{"compound": "Zn2GeMo2O8", "space_group": "No. 185", "method": "r2SCAN with independent particles and HSE06's gap, where absorption reaches 1 per μm", "remark": "by direct transitions alone, 0.06 eV above the indirect gap", "photon energy at α = 1 × 10⁴ cm⁻¹ [eV]": 3.07}
{"compound": "CsF3", "space_group": "No. 63", "method": "r2SCAN with independent particles and HSE06's gap, where absorption reaches 1 per μm", "photon energy at α = 1 × 10⁴ cm⁻¹ [eV]": 4.24}
{"compound": "delafossite-type CuTaN2", "method": "r2SCAN with independent particles and HSE06's gap, where absorption reaches 1 per μm", "remark": "by direct transitions alone, 0.22 eV above the indirect gap", "photon energy at α = 1 × 10⁴ cm⁻¹ [eV]": 1.75}
{"compound": "MgIn2SnP4", "space_group": "I-4", "method": "r2SCAN+rVV10 with independent particles and r2SCAN+rVV10's gap, where absorption reaches 1 per μm", "photon energy at α = 1 × 10⁴ cm⁻¹ [eV]": 1.31}
{"compound": "NaVO2F2", "space_group": "P21", "method": "an independent-particle absorption spectrum (r2SCAN, shifted to HSE06's gap)", "remark": "by direct transitions alone, 0.59 eV above the indirect gap", "photon energy at α = 1 × 10⁴ cm⁻¹ [eV]": 4.45}
{"compound": "LiAg3O2", "space_group": "No. 72", "method": "r2SCAN with independent particles and HSE06's gap, where absorption reaches 1 per μm", "remark": "0.57 eV above the gap", "photon energy at α = 1 × 10⁴ cm⁻¹ [eV]": 2.41}
{"compound": "GaSbO4", "space_group": "No. 109", "method": "r2SCAN+rVV10 with independent particles and HSE06's gap, where absorption reaches 1 per μm", "remark": "0.67 eV above the gap", "photon energy at α = 1 × 10⁴ cm⁻¹ [eV]": 3.57}
{"compound": "ThTiBr8", "space_group": "I-4", "method": "r2SCAN+rVV10 with independent particles and HSE06's gap, where absorption reaches 1 per μm", "remark": "by direct transitions alone, 0.05 eV above the indirect gap", "photon energy at α = 1 × 10⁴ cm⁻¹ [eV]": 2.62}